{"formula": "triclinic BaPdI4O12", "sg": "P1, #1", "xc": "HSE06", "ΔH_f [eV atom⁻¹]": -0.61}